{"compound": "gas-phase reaction GaMe2(NHEt) → GaHMe2 + HN=CHMe", "method": "PBE0-D3(BJ)", "remark": "not checked against measurements; the saddle lies below the separated products", "one-step enthalpic barrier at 298 K [kJ mol⁻¹]": 142.9, "entropy of activation at 298 K and 1 bar (one step) [J/(mol K)]": -17}